Calculated properties

| Compound | Space group | Method | Remark | Formation energy [eV/atom] |
|---|---|---|---|---|
| ZrNiBi | Cmcm, no. 63 | DFT-LDA | doubtful: it includes the strain energy of another functional's geometry | -0.41 |
| MnFeCo2As2 | Pmc2_1, no. 26 | r2SCAN+rVV10 | doubtful: it includes the strain energy of another functional's geometry | -0.22 |
| FePd2Cu | P4/mmm, no. 123 | hybrid DFT (HSE06) | doubtful: it includes the strain energy of another functional's geometry | -0.31 |
| HfZr2S3Se3 | Cm, no. 8 | r2SCAN+D3(BJ) | - | -1.72 |
| ZrRu2Si2 | I4/mmm | AM05 | doubtful: it includes the strain energy of another functional's geometry | -0.82 |
| TiNiSb | F-43m, no. 216 | MACE-MPA-0 (machine-learned potential) | - | -0.59 |
| La3RuSn | P2_1/m, no. 11 | DFT (PBEsol) | - | -0.48 |
| Cd6S2SeTe3 | Cm, no. 8 | OFR2 | - | -0.57 |